First-principles data

The reaction O-H* + SiH3Cl → O-SiH2Cl* + H2 on amorphous SiO2 with 4.1 OH per nm² (1.45 nm² cell) was studied in ωB97M-V//r2SCAN+rVV10 with a CCSD(T) cluster correction (remark: r2SCAN+rVV10 missed its lab check on barriers; one patch of a glass that a learned potential made; the slab has a lower form), where its ETS relative to the separated reactants equals 0.82 eV. The reaction HfCp(NMe2)3 → C11H22HfN3* + H* (by C-H scission; HfCp(NMe2)3 = (cyclopentadienyl)tris(dimethylamido)hafnium) at a full inhibitor layer of butylamine (bound by BuNH2 → C4H10N* + ½ H2; 2.5 per nm²) on bare (0001) face of ruthenium (1.57 nm² cell) was studied in optB88-vdW//r2SCAN+rVV10 (remark: not checked against measurements; the inhibitors move aside, over an unknown barrier), where its ETS relative to the separated reactants equals 0.36 eV, its reaction barrier from the adsorbed state equals 1.45 eV, its transition-state destabilization by the inhibitor (positive if raised), inhibited minus uninhibited surface at their respective best sites equals 2.54 eV and its reaction energy from the separated reactants to the adsorbed products equals -0.80 eV. The reaction Ta(NMe2)5 → Ta(NMe2)4* + NMe2* (Ta(NMe2)5 = pentakis(dimethylamido)tantalum) at a full inhibitor layer of (dimethylamino)trimethylsilane (bound by SiMe3(NMe2) → SiC5H14N* + ½ H2; 2.0 per nm²), less one molecule per cell, on bare W(110) (1.48 nm² cell) was studied in rev-vdW-DF2//r2SCAN+rVV10 (remark: not checked against measurements; the top may be a constrained point on the way into the layer), where its ETS relative to the separated reactants equals -0.09 eV and its transition-state destabilization by the inhibitor (positive if raised), inhibited minus uninhibited surface at their respective best sites equals 1.95 eV. The reaction [C2H5O]* + Mo(CO)6 → [C2H5O]Mo(CO)5* + CO at a full inhibitor layer of ethanol (bound by EtOH + OH* → C2H5O* + H2O; 5.4 per nm²) on a-Al₂O₃ (7.2 OH/nm²) (1.11 nm² cell) was studied in optB88-vdW//r2SCAN+rVV10 (remark: not checked against measurements; one patch of a glass that a learned potential made; the slab has a lower form), where its ETS relative to the separated reactants equals 0.95 eV, its reaction barrier from the adsorbed state equals 1.71 eV, its reaction energy from the separated reactants to the adsorbed products equals 0.98 eV and its overall reaction energy, separated reactants to separated products equals 1.00 eV. The reaction N-H* + Hf(NMe2)4 → N-Hf(NMe2)3* + HNMe2 (Hf(NMe2)4 = tetrakis(dimethylamido)hafnium) at a full inhibitor layer of butanal (bound by butanal → C4H8O*; 0.9 per nm²) on NH₂/NH-terminated amorphous Si₃N₄ (4.3 NH₂/nm², 4.3 NH/nm²) (1.16 nm² cell) was studied in HSE06-D3(BJ)//r2SCAN+rVV10 (remark: not checked against measurements; its edge-sharing tetrahedra may be unusually reactive; one patch of a glass that a learned potential made; the slab has a lower form), where its ETS relative to the separated reactants equals -0.92 eV, its reaction barrier from the adsorbed state equals 0.29 eV, its transition-state destabilization by the inhibitor (positive if raised), inhibited minus uninhibited surface at their respective best sites equals 0.01 eV, its reaction energy from the separated reactants to the adsorbed products equals -1.05 eV and its overall reaction energy, separated reactants to separated products equals -1.20 eV. Within HSE06-D3(BJ)//r2SCAN+rVV10, the reaction O-H* + HfCl4 → O-HfCl3* + HCl at a full inhibitor layer of pyrrole (bound by pyrrole + OH* → C4H4N* + H2O; 3.3 per nm²) on a-HfO₂ (6.7 OH/nm²) (1.19 nm² cell) (remark: not checked against measurements; from a constrained structure, not a true saddle; one patch of a glass that a learned potential made; the true top may be higher) is found to have an ETS relative to the separated reactants of -0.04 eV, a reaction barrier from the adsorbed state of 1.06 eV and a transition-state destabilization by the inhibitor (positive if raised), inhibited minus uninhibited surface at their respective best sites of 1.73 eV. The reaction [C5H4N]* + MoCl5 → Cl* + [C5H4N]MoCl4* at a full inhibitor layer of pyridine (bound by pyridine → C5H4N* + ½ H2; 4.5 per nm²) on pristine (100) surface of TiN (1.78 nm² cell) was studied in rev-vdW-DF2//r2SCAN+rVV10 (remark: not checked against measurements; a structure isn't fully relaxed; from a constrained structure, not a true saddle), where its ETS relative to the separated reactants equals 1.93 eV. Within optB88-vdW//r2SCAN+rVV10, the reaction [C4H7O]* + Mo(PhEt)2 → [C4H7O]Mo(PhEt)* + PhEt (Mo(PhEt)2 = bis(ethylbenzene)molybdenum) at a full inhibitor layer of butanal (bound by butanal → C4H7O* + ½ H2; 5.9 per nm²), less one molecule per cell, on bare (110) face of molybdenum (1.54 nm² cell) (remark: not checked against measurements; from a constrained structure, not a true saddle; the true top may be higher) is found to have an ETS relative to the separated reactants of 2.24 eV and a reaction barrier from the adsorbed state of 3.12 eV. Within rev-vdW-DF2//r2SCAN+rVV10, the reaction RuO4 → RuO3* + O* at a full inhibitor layer of methanethiol (bound by MeSH → CH3S* + ½ H2; 6.1 per nm²), less one molecule per cell, on bare (111) face of copper (1.48 nm² cell) (remark: not checked against measurements; an unconfirmed saddle; the inhibitors move aside, over an unknown barrier) is found to have an ETS relative to the separated reactants of -1.34 eV, a reaction barrier from the adsorbed state of 0.91 eV and a transition-state destabilization by the inhibitor (positive if raised), inhibited minus uninhibited surface at their respective best sites of 0.45 eV.